compound, system, method, remark, result
In-Ga-O in the amorphous phase (In:Ga at. ratio 1:5), "Ga atom (bonded to 4 O; 3.30 Å from the defect) at interstitial H (charge +1; as a hydroxyl; nearest metals Ga at 2.4 Å, Ga at 2.6 Å, Ga at 2.9 Å, Ga at 2.9 Å and In at 3.1 Å)", r2SCAN, such values missed their lab check; a learned potential made the glass; includes a lasting rearrangement of the glass, ⁷¹Ga C_Q 33.1 MHz; electric field gradient asymmetry parameter 0.36
Ga-Zn-O in the amorphous phase (Ga:Zn at. ratio 5:1), "Ga atom (bonded to 4 O; 3.83 Å from the defect) at an O vacancy holding one H (charge -1; as H on metal; the missing O was bonded to 3 Ga; nearest metals Ga at 1.5 Å, Ga at 1.5 Å, Ga at 1.8 Å, Ga at 3.3 Å and Ga at 3.5 Å)", r2SCAN, such values missed their lab check; a learned potential made the glass; metals trap two of the electrons, ⁷¹Ga C_Q -16.4 MHz; electric field gradient asymmetry parameter 0.39
amorphous Ga2O3, "Ga atom (bonded to 4 O at 1.84 to 1.87 Å) (the higher in coupling of 2 such), non-defective cell, melt-quench realization 5", r2SCAN, such values missed their lab check; a learned potential made the glass, ⁷¹Ga C_Q 15.1 MHz; electric field gradient asymmetry parameter 0.41
amorphous oxide with a metal composition of In:Ga:Zn = 1:4:1, "Ga atom (bonded to 4 O; 3.38 Å from the defect) at an O vacancy holding one H (charge +1; as H on metal; the missing O was bonded to 1 In and 2 Ga; nearest metals Ga at 2.1 Å, In at 2.5 Å, Ga at 2.6 Å, Ga at 3.2 Å and Ga at 3.4 Å)", LAK on r²SCAN geometries, such values missed their lab check; a learned potential made the glass, ⁷¹Ga C_Q 13.8 MHz